Simulation summary

- Cu2SiS2Se (Imm2), (010) surface, 5.5 Å film: hybrid DFT (HSE06) electron affinity 3.77 eV